compound	symmetry	method	crystal density [g/cm^3]	nearest-neighbor distance averaged over all atoms [Å]	a-axis lattice constant [Å]	c lattice constant [Å]	S-site bond length averaged over the 14 nearest neighbours [Å]
SnZnS2	P4/mmm	DFT (PBE)	5.357	2.924	4.768	3.384	3.117